First-principles data

DFT (PBEsol) predicts that substitutional ruthenium in hcp Ti (remark: this method missed its lab check) has a ΔEf at a hydrostatic volume change ΔV/V0 = -1.5% of -53 meV, a ΔEf at a hydrostatic volume change ΔV/V0 = +1.5% of 51 meV, an E_f(ε) − E_f(0) for biaxial strain ε = -2% in the (001) plane of -66 meV, an E_f(ε) − E_f(0) for biaxial strain ε = +2% in the (001) plane of 11 meV, a strain-induced shift in formation energy for the lowest-energy defect orientation, uniaxial stress along [100], -1% strain of -56 meV and a strain-induced shift in formation energy for the lowest-energy defect orientation, uniaxial stress along [100], +1% strain of -83 meV.

r2SCAN+rVV10 predicts that tetragonal ZrO2:Si (P42/nmc, Si at 6.25% of cations) (epitaxially strained to the (111) plane of the polar phase at +2% biaxial strain, in its own lowest-energy orientation, single Zr30Si2O64 SQS) (remark: the tetragonal cell is distorted, and is tetragonal only on average) has a mean Born dynamical charge of Si of 3.80 e, a mean Born dynamical charge of Zr of 5.36 e and a mean Born dynamical charge of O of -2.63 e.

HSE06 + transition-state theory with r2SCAN prefactors predicts that V_O in a-In-Ga-Zn-O (In:Ga:Zn = 2:1:1) (number of atoms: 171, sample index: 8) (remark: a learned potential made the glass; not checked against measurements) has an effective activation energy of defect diffusion, charge state +2, 100 to 400 °C of 1.58 eV and a common logarithm of the pre-exponential diffusion constant D₀ in cm² s⁻¹, charge state +2, 100 to 400 °C of -2.2.

ωB97X-D3(BJ) gives the gas-phase oxidative addition Co(CO)2(NO) + H2O → CoH(OH)(CO)2(NO) (remark: spin-contaminated) a Hirshfeld atomic charge q(Co) in the product of 0.06 e.